Calculated properties

Formula & Space group & System & Method & Remark & Result \\
\hline
diamond cubic silicon & Fd-3m & Zn–Al complex ($\mathrm{Zn_{Si}}$–$\mathrm{Al_{Si}}$), charge 0, spin 1/2, about Cs symmetry, nucleus: Si with 3 Si at 2.32 to 2.37 Å and 1 Zn at 2.39 Å, with the most spin, mean of 2 alike & HSE06 & the cell is far too small for this state & integrated spin magnetization in the atom's Voronoi volume 0.126 electrons; s-projected spin magnetization within the atom's PAW sphere 0.005 electrons; PAW-sphere p spin population of the atom 0.054 electrons; d-orbital spin population in the atom's PAW sphere 0.001 electrons \\
gaseous IrO2 & - & - & PBE0-D3(BJ) & - & Ir-O coordination bond length, from central Ir to ligand O 1.679 Å; central-atom Ir partial charge, IAO scheme 1.18 e; Bader charge of the central Ir atom 1.47 e \\
aluminum (Al) & Fm-3m & under uniaxial tension along [110], all other stress components relaxed & RPBE & the same calculation in r2SCAN missed its lab check & ideal tensile strength σ$_{ideal}$ at the first Cauchy stress maximum 4.50 GPa \\
rebonded SB step model of otherwise clean Si(001)-(2 × 1) & - & reaction CH3* + H* → CH4(g) (recombinative desorption) at the two atoms of the upper terrace's last dimer (Ge-CH3 and Ge-H), periodic surface cell, 4.73 nm² & r2SCAN+rVV10 & other bonds change too; the steps were kept buckled, though a level form with spins is lower in some methods; the surface rearranged as it relaxed & d(C–H) at the TS (bond formed) 1.51 Å; R(Ge-C) in the transition-state geometry, bond broken 2.20 Å; R(Ge-H) in the transition-state geometry, bond broken 1.92 Å; lower bound on the imaginary vibrational wavenumber of the transition state 1267 1/cm \\
reaction W(N(CH3)2)2* + H* → W(N(CH3)2)* + HN(CH3)2* on W(110) & - & - & RPBE//rev-vdW-DF2 & no saddle was found on the path & energy barrier of the proposed pathway from the isolated adsorbed reactants 1.98 eV \\
O interstitial in a stack of amorphous HfO$_{2}$ between two TiN(001) electrodes & - & 3.2 Å deep in the electrode from interface 1, areal density 8.6×10¹³ cm⁻² & LAK & one site in one model; only its sign was checked against measurements & change in n-type Schottky barrier height, ΔSBH_n (positive with rising EWF) -0.01 eV \\
clean Ru(0001) surface & - & reaction RuCpEt(CO)2 → C9H9O2Ru* + H* (by C-H scission; RuCpEt(CO)2 = dicarbonyl(cyclopentadienyl)(ethyl)ruthenium) at a full inhibitor layer of acetylacetone (enol) (bound by Hacac → C5H7O2* + ½ H2; 2.5 per nm²), less one molecule per cell,, 1.57 nm² supercell, gas pressure 10 Pa & transition-state theory on optB88-vdW//r2SCAN+rVV10 & not checked against measurements; assumes that the H is carried off; with estimated vibrations & log10(net TOF / s⁻¹) at 150 °C, without competing reactions 2.1; log10(net TOF / s⁻¹) at 250 °C, without competing reactions 1.1; log10(net TOF / s⁻¹) at 350 °C, without competing reactions 0.5 \\
trimolybdenum silicide (Mo$_{3}$Si) & Pm-3n & one O atom captured by the Mo monovacancy, O adjacent to 1 Si and 2 Mo & r2SCAN & not checked against measurements & binding energy of interstitial oxygen to the vacancy excluding ZPE (positive for attraction) 2.12 eV; vacancy trapping energy of interstitial oxygen with zero-point correction (positive when trapping is favorable) 2.16 eV \\
monoclinic (P21/c) HfO$_{2}$ with Si on 6.25% of the cation sites, the dopants successively filling adjacent cation planes perpendicular to the polar phase's b axis & - & unstrained Hf$_{30}$Si$_{2}$O$_{64}$ supercell & r2SCAN+rVV10 & not checked against measurements & average high-frequency dielectric constant ε$_{∞}$ 4.49 \\
single Hf_Al defect in the first atomic layer of CoAl(110) (Al/Co termination) & - & - & RPBE on rescaled rev-vdW-DF2 geometries & the same calculation in rev-vdW-DF2 missed its lab check on pure metals & substitution energy of Hf for Al relative to bulk Hf and bulk Al -0.07 eV; E$_{seg}$ (vs. equivalent site 4.1 Å deep, negative when this site is preferred) -0.63 eV \\
sinoite (disilicon dinitride oxide) & - & H–F complex ($\mathrm{H_{i}}$–$\mathrm{F_{O}}$), charge -1, spin 1/2, about Cs symmetry, nucleus: N with 3 Si at 1.71 to 1.79 Å, 1.79 Å from the atom with the most spin, mean of 2 alike & HSE06 & this charge is never the stable one & isotropic hyperfine parameter A$_{iso}$ of ¹⁴N 20.1 MHz; ¹⁴N anisotropic hyperfine constant b (A∥ = a + 2b) 1.69 MHz; e²Qq/h (¹⁴N) -2.38 MHz; asymmetry parameter η 0.22; integrated spin magnetization in the atom's Voronoi volume 0.040 electrons; s-projected spin magnetization within the atom's PAW sphere 0.006 electrons \\
low-density amorphous InGaZnO$_{4}$ (5.53 g/cm³) & - & In atom (bonded to 6 O; to 5 O without the defect; 2.61 Å from the defect) at interstitial H (charge -1; as a hydroxyl; nearest metals Zn at 2.3 Å, In at 2.5 Å, In at 2.6 Å, In at 3.0 Å and Ga at 3.5 Å) & LAK on r2SCAN geometries & such values missed their lab check, which had only other elements; a learned potential made the glass; metals trap two of the electrons, and in HSE06 such forms are almost never as stable as charge +1; includes a lasting rearrangement of the glass & ¹¹⁵In NMR quadrupolar coupling parameter C_Q 205 MHz \\
interstitial H in amorphous In-Ga-Zn oxide (In:Ga:Zn = 2:1:2) & - & mean over 8 sites with 1 In + 1 Zn around the site, Fermi level at the conduction band minimum, against ½H2 & HSE06 & a learned potential made the glass; not checked against measurements & formation energy of the defect with charge -1 (non-hydride configurations excluded at charge -1) 0.96 eV \\
the gas-phase ligand exchange Ti(N(CH3)2)3Cp + AlH3 → TiH(N(CH3)2)2Cp + AlH2(N(CH3)2) & - & - & transition-state theory with Eckart tunneling on ωB97M-V//ωB97X-D3(BJ) & not checked against measurements; in ωB97M-V at 300 °C it's limited by collisions, so only an upper bound; part of the path wasn't followed, so the barrier may be higher; overstated, as the saddle lies below the reactants & log10(k$_{∞}$/cm³ molecule⁻¹ s⁻¹) at 100 °C -9.4; log10(k$_{∞}$/cm³ molecule⁻¹ s⁻¹) at 200 °C -9.3; log10(k$_{∞}$/cm³ molecule⁻¹ s⁻¹) at 300 °C -9.3; log10(k$_{∞}$/cm³ molecule⁻¹ s⁻¹) at 400 °C -9.3 \\
gaseous Fe(CO)(NO)⁻ & - & singlet, anion of: carbonyl(nitrosyl)iron & B2GP-PLYP-D3(BJ)//ωB97X-D3(BJ) & the triplet is spin-contaminated, so the true gap may differ much & triplet energy relative to the singlet (without ZPE) 0.37 eV \\
oxygen vacancy near the interface of silicon (001) with Si$_{2}$N$_{2}$O & - & 1.8 Å deep in the a-Si$_{2}$N$_{2}$O layer measured from interface 2, bonded to 2 Si & HISS & one site in one model; a lower state of another sort isn't counted; the same calculation in HSE06 missed its lab check & defect effective U parameter centered on charge state +1 0.63 eV \\